[r2SCAN] ZnMnN2 (I-42d): largest atomic moment = 2.59 μB, magnetisation = 0.78 T, size of the spin polarisation at Fermi level = 97 %, lead of parallel spins over the best other order = 22 meV per magnetic atom
[r2SCAN] rhombohedral Fe3Cu3O8 (R-3m): largest atomic moment = 3.79 μB, magnetisation = 0.08 T, size of the spin polarisation at Fermi level = 100 %, lead of parallel spins over the best other order = -124 meV per magnetic atom
[r2SCAN] orthorhombic NiFeB2 (Pmn21): largest atomic moment = 1.90 μB, magnetisation = 0.65 T, size of the spin polarisation at Fermi level = 17 %, lead of parallel spins over the best other order = 4.1 meV per magnetic atom
[r2SCAN] monoclinic VTiCoS4 (Cm): largest atomic moment = 1.97 μB, magnetisation = 0.00 T, size of the spin polarisation at Fermi level = 0.0 %, lead of parallel spins over the best other order = -73 meV per magnetic atom
[r2SCAN+rVV10] GdBrF (R3m) (remark: the magnetic order is undecided): largest atomic moment = 7.13 μB, magnetisation = 1.41 T, lead of parallel spins over the best other order = -0.1 meV per magnetic atom
[r2SCAN+U] monoclinic CoCdLiF6 (C2/c): largest atomic moment = 3.15 μB, magnetisation = 0.00 T, lead of parallel spins over the best other order = -2 meV per magnetic atom
[r2SCAN] monoclinic GaCuLaSrO5 (Cm): largest atomic moment = 0.50 μB, magnetisation = 0.00 T, lead of parallel spins over the best other order = -86 meV per magnetic atom
[PBE] tetragonal MnW2B2 (P4/mbm): largest atomic moment = 1.87 μB, magnetisation = 0.00 T, size of the spin polarisation at Fermi level = 0.0 %, lead of parallel spins over the best other order = -32 meV per magnetic atom
[PBE] trigonal Pd6Rh3Ru (P3m1): largest atomic moment = 0.22 μB, magnetisation = 0.00 T, size of the spin polarisation at Fermi level = 0.0 %, lead of parallel spins over the best other order = 0.0 meV per magnetic atom
[r2SCAN+rVV10] tetragonal AuFeCs2Cl6 (I4/mmm): largest atomic moment = 3.84 μB, magnetisation = 0.00 T, lead of parallel spins over the best other order = -116 meV per magnetic atom
[r2SCAN] orthorhombic Ag4GdGe2 (Cmmm): largest atomic moment = 7.12 μB, magnetisation = 0.00 T, size of the spin polarisation at Fermi level = 0.0 %, lead of parallel spins over the best other order = -6 meV per magnetic atom
[r2SCAN+U] monoclinic Ni3LiO6 (C2/m) (remark: the magnetic order is undecided): largest atomic moment = 0.93 μB, magnetisation = 0.12 T, lead of parallel spins over the best other order = 0.0 meV per magnetic atom